rutile titania (space group P4₂/mnm), nickel atom occupying a titanium lattice site, charge +1, spin 1/2, about C1 symmetry by r2SCAN on HSE06 geometries (remark: this charge is never the stable one; the ground state is unsure) → net spin magnetization summed over all Ni sites 0.02 electrons, net spin magnetization summed over all O sites 1.05 electrons, net spin magnetization summed over all Ti sites -0.07 electrons